First-principles data

Compound, Symmetry, Method, Shear modulus [GPa], Young's modulus of elasticity [GPa], Poisson ratio, ρ [g/cm³], Bulk modulus −V(∂P/∂V) [GPa], Universal anisotropy index (5G_V/G_R + K_V/K_R − 6)
Sc5TiZn4, P4/mmm, r2SCAN, 46.6, 117, 0.25, 4.65, 79.4, 1.5
LaCrRuO6, P-1, r2SCAN+U, 51.0, 137, 0.35, 5.53, 146, 1.2
CaScZn2, P4/mmm, r2SCAN, 36.8, 90.3, 0.23, 4.24, 55.0, 0.84
Na11Li5Ba14N6, F-43m, r2SCAN, 4.7, 12.2, 0.29, 2.68, 9.5, 0.39
Ca2ZrVO6, C2/m, r2SCAN+U, 87.7, 226, 0.29, 4.43, 177, 0.30
VMnRh6, P4/mmm, r2SCAN, 139, 351, 0.26, 11, 245, 0.47
CaTaRh2, P4/mmm, r2SCAN, 50.7, 134, 0.32, 9.68, 121, 0.28
Sr2Rh4GeSb3, P-4m2, r2SCAN, 29.6, 80.7, 0.36, 8.01, 95.7, 1.3
Sr4Ga2O7, P21/c, r2SCAN, 39.2, 100, 0.28, 4.99, 73.4, 0.40
V(BF4)2, C2/c, r2SCAN+U, 9.5, 23.4, 0.23, 2.42, 7.8, 11
BaSrGa2Ge2, P6_3/mmc, r2SCAN, 39.5, 92.9, 0.18, 5.35, 47.5, 0.12
MnAg3Au4, I4/mmm, r2SCAN, 30.6, 84.8, 0.39, 14.1, 125, 1.0
ZrPdGa5, P4/mmm, r2SCAN, 37.0, 99.4, 0.34, 7.50, 105, 0.27
Fe8RuS8, Fm-3m, r2SCAN, 44.2, 113, 0.28, 4.83, 86.2, 0.03
Sr3Ca, P4/mmm, r2SCAN, 5.7, 15.0, 0.30, 2.36, 12.7, 2.3
Sr3PdIn3Ge2, P-62m, r2SCAN, 34.0, 83.7, 0.23, 6.20, 51.2, 0.31